Computed values

PW91 run on pyrite-type PtP2 (space group Pa-3), Li_{i}^{0} center, supercell of 24 atoms, under platinum-rich conditions (remark: doubtful: it includes the strain energy of another functional's geometry) finished: E_form = 1.92 eV
PET-OMat-S (machine-learned potential) run on In2GaP2Sb (space group P3m1), Vac_{P}^{0} center (next to 1 Ga and 3 In), relative to the pure elements, supercell of 24 atoms finished: E_form = 2.11 eV
PW91 run on Ga4Al2P5Sb (space group P1), Vac_{Ga}^{0} center (site 2 of 4), relative to the pure elements, supercell of 24 atoms (remark: doubtful: it includes the strain energy of another functional's geometry) finished: E_form = 3.38 eV
LAK run on MgCdTe2 (space group P3m1), neutral Te vacancy (next to 3 Cd and 1 Mg), 36-atom cell, from the pure elements (remark: doubtful: it includes the strain energy of another functional's geometry) finished: E_form = 2.53 eV
PET-OMat-S+D3(BJ) (machine-learned potential) run on In3GaSe3S (space group P3m1), Vac_{Ga}^{0} center, relative to the pure elements, supercell of 32 atoms finished: E_form = 1.99 eV
DFT (PBEsol) run on NbTi3Si4 (space group Pmmm), Nb_{Ti}^{0} center (next to 8 Si and 4 Ti), relative to the pure elements, supercell of 32 atoms finished: E_form = 0.37 eV
PET-OMAD-S (machine-learned potential) run on beta-AuSe (space group C2/m), neutral Se-on-Au antisite (4-fold site), 36-atom cell, Se-rich (remark: doubtful: it includes the strain energy of another functional's geometry) finished: E_form = 0.41 eV
PET-OMAD-S (machine-learned potential) run on Zr2Al (space group I4/mcm), Vac_{Al}^{0} center, -0.8% biaxial (001) strain, 24-atom supercell, Zr-rich conditions finished: E_form = 1.17 eV
DFT (r2SCAN) run on PtGa (space group P213), Ga_{Pt}^{0} center, supercell of 32 atoms, under gallium-rich conditions (remark: doubtful: it includes the strain energy of another functional's geometry) finished: E_form = 0.28 eV
rev-vdW-DF2 run on In6P5Sb (space group P1), neutral In vacancy (site 6 of 6), 36-atom cell, from the pure elements (remark: doubtful: it includes the strain energy of another functional's geometry) finished: E_form = 2.99 eV
MACE-MPA-0 (machine-learned potential) run on Sc3NSe3 (space group P-62m), Sc_{Se}^{0} center, relative to the pure elements, supercell of 28 atoms (remark: doubtful: it includes the strain energy of another functional's geometry) finished: E_form = 1.46 eV
MACE-MPA-0 (machine-learned potential) run on SrBaH4 (space group P4/mmm), Sr_{Ba}^{0} center, relative to the pure elements, supercell of 24 atoms finished: E_form = -0.17 eV